First-principles data

[HSE06 ΔSCF on r2SCAN+rVV10 geometries] hydroxylated monoclinic HfO₂ (-111) facet with 2.3 terminal OH and 2.3 μ-OH groups per nm², surface Hf atom (bonded to 5 O, and to C of the adsorbate; 1.8 Å below the adsorbate-free surface's top heavy atom) beside intact adsorbed CH2, coverage 0.76 per nm² (remark: its lab check passed, but had no case like this; its calibration, in a metal, may not carry over; at best metastable, as a reacted form is lower; a bond of the surface opens; less sure for a transition metal in a compound): core-level Hf 4f7/2 binding energy (from the vacuum level of the adsorbate-free surface, calibrated to one measured line) = 21.02 eV